First-principles data

1. beta-silicon nitride, v_N, charge +2, spin 1/2, on the N site with 3 Si at a mean 1.73 Å, about Cs symmetry, nucleus: N with 3 Si at 1.68 to 1.76 Å, 1.68 Å from the atom with the most spin, mean of 4 alike: DD-PBE0 on HSE06 geometries (remark: this charge is never the stable one) isotropic part of the nitrogen-14 hyperfine tensor 4.44 MHz, ¹⁴N anisotropic hyperfine constant b (A∥ = a + 2b) 1.21 MHz, e²Qq/h (¹⁴N) -2.19 MHz, local spin population from Voronoi analysis 0.022 electrons